DFT results

Formula; Case; Functional; Remark; Result
bare 4H-SiC(11-20); "In atom (in CH3In; bonded to C, and to C and Si of the surface) of reacted InMe3 (split into CH3In (on C and Si), CH3 (on Si) and CH3 (on C)), adsorbate coverage of 0.93 per nm²"; r2SCAN ΔSCF on r2SCAN+rVV10 geometries; "not checked against measurements; other products may be lower"; "XPS chemical shift of In 3d5/2 referenced to In bound to 3 C in gaseous In(CH3)3 -0.99 eV; initial-state part of the In 3d5/2 binding-energy shift relative to In bonded to 3 C in gaseous InMe3 1.14 eV; final-state part of the In 3d5/2 CLS vs. In bonded to 3 C in gas-phase trimethylindium -2.13 eV"
(100)-oriented Si0.5Ge0.5 with a bare surface (tilted dimers, p(2×2) superstructure); "In atom (in CH3In; bonded to C, and to Si and Ge of the surface) of reacted InMe3 (split into CH3In (on Ge and Si), CH3 (on Ge) and CH3 (on Si)), adsorbate coverage of 0.82 per nm²"; PBEsol ΔSCF on r2SCAN+rVV10 geometries; "not checked against measurements; one random arrangement of the alloy; other products may be lower"; XPS chemical shift of In 3d5/2 referenced to In bound to 3 C in gaseous In(CH3)3 -1.30 eV
hydroxylated bixbyite In2O3(111), with 3.4 bridging OH per nm²; "In atom (in C2H6In; bonded to 2 C, and to 2 O of the surface) of the adsorbed product of the step O-H* + InMe3 → O-InMe2* + CH4, coverage 0.56 per nm²"; r2SCAN ΔSCF on r2SCAN+rVV10 geometries; "not checked against measurements; the product may have lower forms"; "XPS chemical shift of In 3d5/2 referenced to In bound to 3 C in gaseous In(CH3)3 -1.73 eV; initial-state part of the In 3d5/2 binding-energy shift relative to In bonded to 3 C in gaseous InMe3 -0.63 eV; final-state part of the In 3d5/2 CLS vs. In bonded to 3 C in gas-phase trimethylindium -1.10 eV"
amorphous InGaZnO4 with a surface OH density of 6.9 nm⁻²; "In atom (in C5H8InO3; bonded to 3 O, and to 3 O of the surface) of the adsorbed product of the step O-In(acac)2* + H2O → O-In(OH)(acac)* + Hacac (earlier: In(acac)3 binds at O-H and loses acac as Hacac), adsorbate coverage of 0.86 per nm²"; r2SCAN ΔSCF on r2SCAN+rVV10 geometries; "its lab check passed, but had no case like this; one small patch, and a learned potential made the glass; the surface is metastable, as it has a lower form; the product may have lower forms"; "In 3d5/2 binding energy shift relative to the substrate peak 0.21 eV; In 3d5/2 initial-state shift vs. the substrate line -0.14 eV; final-state contribution to the In 3d5/2 core-level shift relative to the substrate peak 0.35 eV"
bare InP (110) substrate; "surface In atom (bonded to 3 P, and to O of the adsorbate; 0.5 Å below the adsorbate-free surface's top heavy atom) beside intact adsorbed H2O, adsorbate coverage of 0.68 per nm²"; r2SCAN ΔSCF on r2SCAN+rVV10 geometries; its lab check passed, but had no case like this; "In 3d5/2 binding energy shift relative to the substrate peak 0.14 eV; In 3d5/2 initial-state shift vs. the substrate line -0.14 eV; final-state contribution to the In 3d5/2 core-level shift relative to the substrate peak 0.28 eV"
TiN(111) with a mixed O/OH termination (O:OH = 2:1) filling all sites of the next N layer; "In atom (in C2H6In; bonded to 2 C, and to 2 O of the surface) of the adsorbed product of the step O-H* + InMe3 → O-InMe2* + CH4, adsorbate coverage of 1.08 per nm²"; PBEsol ΔSCF on r2SCAN+rVV10 geometries; "not checked against measurements; an idealized termination; the product may have lower forms"; work-function-corrected In 3d5/2 core-level shift relative to In bonded to 3 C in gaseous InMe3 (adsorbate-free surface Φ added) -1.89 eV
Ge(100)(2×1) with 0.5 ML OH and 0.5 ML H paired on each dimer, with OH confined to one side of the row; "In atom (in C2H6In; bonded to 2 C, and to 2 O of the surface) of the adsorbed product of the step O-H* + InMe3 → O-InMe2* + CH4, adsorbate coverage of 0.78 per nm²"; HSE06 ΔSCF on r2SCAN+rVV10 geometries; "not checked against measurements; the product may have lower forms"; XPS chemical shift of In 3d5/2 referenced to In bound to 3 C in gaseous In(CH3)3 -1.30 eV
(0001) face of wurtzite-structure ZnO after hydroxylation, carrying 5.6 OH bridges per nm²; "In atom (in C5H13InNO; bonded to C and O, and to 2 O of the surface) of the adsorbed product of the step O-InMe(dmp)* + H2O → O-In(OH)(dmp)* + CH4 (earlier: InMe2(dmp) binds at O-H and loses Me as CH4; dmp = 3-dimethylaminopropyl), adsorbate coverage of 0.92 per nm²"; HSE06 ΔSCF on r2SCAN+rVV10 geometries; "not checked against measurements; the slab has an unscreened polarization field; the product may have lower forms"; core-level In 3d5/2 binding-energy shift (relative to In bonded to 3 C and N in gaseous InMe2(dmp)) -1.73 eV
bare InAs(110); "surface In atom (bonded to 3 As, and to N of the adsorbate; 0.3 Å below the adsorbate-free surface's top heavy atom; one of 2 alike) beside the adsorbed product of the step N2H4 → NHNH2* + H* (N2H4 dissociates at a bond to H), coverage 0.64 per nm²"; HSE06 ΔSCF on r2SCAN+rVV10 geometries; "its lab check passed, but had no case like this; the product may have lower forms"; In 3d5/2 binding energy shift relative to the substrate peak -0.03 eV
hydroxylated m-HfO2(-111) termination (per nm²: 2.3 terminal OH, 2.3 μ-OH, 2.3 H2O); "In atom (in C2H6In; bonded to 2 C, and to 2 O of the surface) of the adsorbed product of the step O-H* + InMe3 → O-InMe2* + CH4, adsorbate coverage of 0.76 per nm²"; HSE06 ΔSCF on r2SCAN+rVV10 geometries; "not checked against measurements; the product may have lower forms"; XPS chemical shift of In 3d5/2 referenced to In bound to 3 C in gaseous In(CH3)3 -1.02 eV